When LiAgC$_{2}$ [P$\bar{6}$m2] is calculated with r²SCAN, the volume is 16 Å³/atom. We ran PBEsol+SOC on CaFeSb$_{2}$O$_{6}$ [R3] and found that its net magnetic moment is 0.4 μB/atom. We ran HSE on Li2TeS4 [I-42m] and found that its calculated band gap is 2.7 eV. We ran r²SCAN on NaGdRuH$_{6}$ [F$\bar{4}$3m] and found that its mean electron effective mass is 0.67 m_e. We ran r²SCAN on CaNiPt$_{3}$S$_{5}$O$_{3}$ [Cm] (remark: not the ground state) and found that its largest spin moment on one atom is 1.452 μB. When ZrAgGe$_{2}$ [P4/nmm] is calculated with r²SCAN (remark: doubtful), the density of states within about 0.2 eV of the Fermi level is 0.435 states/eV per atom. When K$_{4}$AuI$_{2}$Cl [P2/m] is calculated with HSE, the density is 3.274 g/cm³ and the mean distance to the nearest neighbour is 3.374 Å. We ran PET-OMat-S (machine-learned potential) on RuPd3Ir2Si3 [Cm] and found that its highest zone-centre vibration of the computed cell is 399.6 cm⁻¹ and its energy relative to the Amm2 order is 2.444 meV/atom. We ran HSE on α-silver aluminum oxide and found that its onset of strong absorption (10 per μm) is 4.222 eV, its reflectance at 589 nm is 13.30 %, its refractive index at 589 nm is 2.148, its extinction coefficient at 589 nm is 0.000, its refractive index at 193 nm is 1.847 and its extinction coefficient at 193 nm is 1.271. We ran PET-OMat-S (machine-learned potential) on Mn$_{3}$FeCo$_{2}$Ni$_{6}$ [Pmm2] (biaxial ε$_{∥}$ = -1%, (001) plane) and found that its volume is 11 Å³/atom. When Rb$_{2}$CaMn$_{2}$Te$_{4}$ [C2/m] is calculated with PBEsol+DMFT, the largest lasting moment of a d shell in the paramagnet is 4.789 μB and the largest instantaneous moment of a d shell is 4.811 μB. When Pd3Al7 [Im-3m] is calculated with TM (remark: doubtful), the density of states within about 0.4 eV of the Fermi level is 0.257 states/eV per atom. We ran GGA-PBEsol on ErIrSi$_{3}$ [I4mm] and found that its formation energy is -0.8 eV/atom. We ran PBEsol+DMFT on paramelaconite (Cu$_{4}$O$_{3}$) (under biaxial strain of -2.4% in the (110) plane, other dimensions fixed) and found that its calculated band gap is 1.9 eV. In experiments on Cu4O3 (paramelaconite, I41/amd), the optical gap is 1.75 eV (298 K, approximate, sputtered film, direct allowed transition assumed, Tauc plot). When V$_{4}$AlB$_{5}$ [Amm2] (pressurized to 3 GPa) is calculated with GGA-PBEsol, the density of states within about 0.2 eV of the Fermi level is 0.462 states/eV per atom. We ran GGA-PBEsol on ZrPd$_{2}$Cu [I4/mmm] (biaxial ε$_{∥}$ = -4.5%, (110) plane) and found that its density of states within about 0.2 eV of the Fermi level is 0.400 states/eV per atom, its mean Fermi velocity is 4.878 10⁵ m/s, its energy relative to the unstrained cell is 70.06 meV/atom and its mean in-plane stress, positive in tension is -16.36 GPa.